DFT results

Crystal, Symmetry, System, Functional, Work function [eV]
Nb5 Sb4, I4/m, (110)-oriented surface, DFT-PBEsol, 4.19
Mg1 P1 Pt5, P4/mmm, (113)-oriented surface, DFT (r2SCAN), 5.14
Au2 Ga1 Na1, Pnma, (101)-oriented surface, DFT (r2SCAN), 3.25
La3CS2, Fddd, (102) surface, DFT (r2SCAN), 2.07
C1 La3 Sb1, P6_3/mmc, (21-30)-oriented surface, DFT (r2SCAN), 2.85
chalcopyrite ZnGeSb2, -, (110)-oriented surface, DFT-PBEsol, 4.60
As2 Pt1 Th2, P6_3/mmc, (10-10)-oriented surface, r²SCAN+rVV10, 3.69
Ir1 Mn1 Si1, Pnma, (100)-oriented surface, DFT (r2SCAN), 3.94
C3 Nb2 V1, C2/m, (201)-oriented surface, DFT (r2SCAN), 3.99
B1 Co5 Si2, I4/mcm, (001)-oriented surface, DFT (r2SCAN), 4.39
Ca1 Ge2 Ni2, I4/mmm, "(105)-oriented surface, spin-unpolarized", DFT-PBEsol, 3.69
Os1 Sc2 Zn1, Fm-3m, (331)-oriented surface, r²SCAN+rVV10, 3.67
TaVB3, Cmcm, (151) surface, DFT (r2SCAN), 4.07
Y4SiTe3, Cmmm, (201) surface, DFT (r2SCAN), 3.13
FePd5, Cmmm, (151) surface, DFT (r2SCAN), 4.80
Ag3 Al5 Ba1, Cmcm, (021)-oriented surface, DFT (r2SCAN), 3.37
Au2 Y1 Zn3, P6/mmm, (11-21)-oriented surface, DFT (r2SCAN), 4.13
Er3 Tl1, Pnma, (011)-oriented surface, DFT (r2SCAN), 3.38
Al4 Fe1 Rh3, P4/mmm, (111)-oriented surface, DFT (r2SCAN), 4.68
Pd5GeSb, P4/mmm, (100) surface, DFT (r2SCAN), 4.48
Er3 In1 N1, Pm-3m, (211)-oriented surface, DFT-PBEsol, 3.04
Ge2 Rh4 Y1, Pnma, (001)-oriented surface, DFT (r2SCAN), 4.32
parkerite-type Ni3Bi2Se2, -, "(001)-oriented surface, spin-unpolarized", r²SCAN+rVV10, 4.49
N1 Ta3, P6_322, (11-22)-oriented surface, DFT (r2SCAN), 3.90
Mo2 W1, Fmmm, (010)-oriented surface, DFT (r2SCAN), 4.66
Mo1 W1 Zr1, Imma, (031)-oriented surface, DFT (r2SCAN), 3.76
Hg1 Tm2, Pnma, (010)-oriented surface, r²SCAN+rVV10, 3.67
Bi3 Sc4 Se1, R-3m, (01-18)-oriented surface, DFT (r2SCAN), 3.70
Ho5 S4, R-3m, (10-17)-oriented surface, DFT (r2SCAN), 2.67
Ba3 In1 Zn1, Pmc2_1, (120)-oriented surface, DFT (r2SCAN), 2.65
Ru1 Ta8, I4/mmm, (301)-oriented surface, r²SCAN+rVV10, 4.81
cobalt distannide (CoSn2), I4/mcm, (301)-oriented surface, DFT (r2SCAN), 4.31